First-principles data

## RuAl in Pm-3m, antisite disorder, long-range order parameter 0.51, where 1 is ordered and 0 random, begun with parallel moments
r²SCAN on PBEsol geometries results
remark: some moments ended antiparallel, which may not be the lowest order; this functional tends to overestimate metals' moments; relaxed without spin
mean absolute local magnetic moment: 0.06 μB
maximum magnitude of the on-site magnetic moment: 1.53 μB

## tetragonal Al3Ti in I4/mmm, tetragonal, random distribution of Ti on the Al sublattice, D022 structure, 3.1 per 100 lattice sites, or 4% of the Al sites, begun with parallel moments
r²SCAN on PBEsol geometries results
remark: this functional tends to overestimate metals' moments; relaxed without spin
mean absolute local magnetic moment: 0.02 μB
maximum magnitude of the on-site magnetic moment: 0.59 μB

## Ni2Si in Pnma, randomly placed Ni atoms on Si sites, 6.2 per 100 lattice sites, or 19% of the Si sites, begun with parallel moments
LDA on PBEsol geometries results
mean absolute local magnetic moment: 0.00 μB
maximum magnitude of the on-site magnetic moment: 0.00 μB

## cubic Al in Fm-3m, cubic, random distribution of Co on the Al sublattice, 2.9 per 100 lattice sites, begun with parallel moments
PBEsol results
mean absolute local magnetic moment: 0.00 μB
maximum magnitude of the on-site magnetic moment: 0.00 μB

## tetragonal Ru2Al3 in I4/mmm, tetragonal, disorder due to antisite defects, long-range order parameter 0.75, where 1 is ordered and 0 random, begun with parallel moments
PBEsol results
remark: relaxed without spin
mean absolute local magnetic moment: 0.01 μB
maximum magnitude of the on-site magnetic moment: 1.07 μB